Calculations on Ta6Nb5Rh (Immm) with DFT (r2SCAN) yield a closest Ta–Rh contact distance of 2.80 Å and a closest Ta–Nb contact distance of 2.81 Å.